[DFT-PBEsol] AlNbCSi (R3m), neutral Al-on-Si antisite, 28-atom cell: mean outward displacement of first-shell atoms from the defect site = -0.009 Å, largest displacement of a host atom = 0.066 Å
[DFT-PBE] SnGe3Si3 (Imm2), neutral Ge monovacancy (site 3 of 6), 28 atoms/cell: mean outward displacement of first-shell atoms from the defect site = -0.170 Å, largest displacement of a host atom = 1.143 Å
[r²SCAN+D3(BJ)] Hf2TiC3 (I4/mmm), N substituting for C (next to 5 Hf and 1 Ti), 1 in 15: ΔE_sub = -2.4 eV
[DFT-PBE] Cd3SeTe2 (P3m1), neutral Cd monovacancy (next to 1 Se and 3 Te), 24 atoms/cell (remark: doubtful): cell spin magnetic moment = 0.319 μ_B, largest on-site spin moment = 0.049 μ_B
[DFT-r2SCAN] Sc5Al3N8 (P-6m2), C atom occupying a N lattice site (site 1 of 5), 12.5% C-doped: unit-cell parameter a = 3.612 Å, cell parameter along the c axis = 17.57 Å, average distance from the dopant site to its 5 nearest neighbors = 2.147 Å, relative variation of the volume per atom = 1.714 %
[DFT (LDA)] Nb2AsP (Cm), (010) surface plane, thickness t = 5.1 Å: workfunction = 4.4 eV
[SevenNet-l3i5 (machine-learned potential)] CSi3 (R3m), B atom occupying a Si lattice site (next to 1 C), 1-in-21 replacement: ΔE_sub = -0.7 eV
[DFT-HSE06] NaCl-type caesium fluoride, (110) surface plane, thickness t = 12.8 Å: calculated min. direct gap = 5.695 eV
[DFT-PBEsol] HfSnO4 (P2_1/c): atomic volume = 12 Å^3/atom
[LDA+U] FeTeS (Pmn2_1), (100) surface plane, thickness t = 5.4 Å (remark: doubtful): workfunction = 5.2 eV
[vdW-DF-cx] Fe3Ni2 (Immm), (001) surface plane, thickness t = 13.3 Å (remark: doubtful: it includes the strain energy of another functional's geometry): surface energy γ = 3.1 J m-2
[PET-OMat-S+D3(BJ) (machine-learned potential)] 1T-tin(IV) selenide (P-3m1), two-dimensional structure, 2L: cleaving energy = 0.4 J m-2
[DFT-PBEsol] HfZrSn2O8 (Pmm2): electron effective mass m* = 0.88 m₀
[DFT-PBEsol] CoNiB2 (C2/m), Cu substituting for Ni, 1 in 6: ΔE_sub = 1.2 eV
[DFT-r2SCAN] europium hexaboride (Pm-3m), Sr atom occupying a Eu lattice site, 1-in-4 replacement: DOS near E_F (about ±0.4 eV) = 0.543 states/eV per atom, spin polarisation near the Fermi level = 92.84 %, cell spin magnetic moment = 20.52 μ_B, largest on-site spin moment = 6.427 μ_B
[DFT-PBE] SnGe2SeTe2 (P3m1) (remark: without LO-TO splitting): highest-frequency Γ mode without LO–TO splitting = 171 1/cm
[MACE-MPA-0 (machine-learned potential)] Zr5TiV2C4N4 (P2/m): incompressibility = 264 GPa
[WC] zinc-blende InAs (F-43m), (110) surface, 13.1 Å film (remark: doubtful: it includes the strain energy of another functional's geometry): surface energy γ = 0.5 J m-2; vs lab value: surface energy = 0.43 J/m² (single crystal, (110) face, indentation)
[DFT-PBE] rock-salt SiC (Fm-3m), Al substituting for Si, 3.7% Al (remark: doubtful): DOS near E_F (about ±0.4 eV) = 0.149 states/eV per atom
[DFT-PBEsol] FeCo2Si6 (P-3m1), (10-10) surface, 13.0 Å film (remark: doubtful): mean nearest-neighbour distance = 2.273 Å, film thickness (nucleus to nucleus) = 11.86 Å, shortest interatomic contact = 2.232 Å
[PBE+D4] InAlN2 (P3m1), (11-20) surface plane, thickness t = 9.9 Å: calculated band gap = 1.1 eV; vs lab value: Al0.5In0.5N (alloy, wurtzite, P63mc): optical gap = 2.56 eV (film, sputtered on sapphire, degenerate n-type 10^20-10^21 cm-3, Burstein-Moss shifted)
[DFT-PBE] CoCu (P6_3/mmc), (10-10) surface plane, thickness t = 4.3 Å: magnetic moment = 0.9 μ_B/atom
[DFT-r2SCAN] Al5GaSb6 (Cm), (010) surface plane, thickness t = 19.8 Å (remark: doubtful: it includes the strain energy of another functional's geometry): surface energy γ = 0.7 J m-2
[PBE+D3] hexagonal cadmium(II) telluride, (10-10) surface plane, thickness t = 8.1 Å: electron affinity = 3.9 eV; vs lab value: CdTe (zinc blende, F-43m): electron affinity = 4.3 eV
[PBEsol+D3(BJ)] Zn5S3Se2 (I-4m2), Al atom occupying a Zn lattice site (next to 4 S), 1-in-25 replacement: calculated largest E_g near the Fermi energy = 1.672 eV, calculated E_gap (HOMO-LUMO) = 0.000 eV
[SCAN] Zn4SnSiGe2N8 (P1): electron effective mass m* = 0.20 m₀
[DFT-r2SCAN] Pb6SeTe5 (P-3m1): calculated band gap = 1.0 eV
[r²SCAN+D3(BJ)] Li9Al4 (C2/m), (001) surface plane, thickness t = 5.2 Å: workfunction = 2.8 eV
[GFN1-xTB (tight binding)] carbon, substitutional Si impurity in a sheet, in-plane biaxial strain ε = +3.2%, substitution fraction 1/32: calculated largest E_g near the Fermi energy = 0.349 eV, calculated E_gap (HOMO-LUMO) = 0.349 eV
[HSE06@PBE] zirconium oxide (Pca2_1), (100) surface plane, thickness t = 5.3 Å (remark: doubtful: the cells may differ in a second way, such as a distortion that only some of them made, so their differences needn't come from the stated change): ionization energy = 8.5 eV
[RPBE] Cd2ZnTe3 (Imm2), (010) surface plane, thickness t = 13.5 Å: electron affinity = 3.8 eV
[PW91] nickel monogermanide (R-3m), (11-20) surface plane, thickness t = 9.8 Å (remark: doubtful: it includes the strain energy of another functional's geometry): surface energy γ = 0.6 J m-2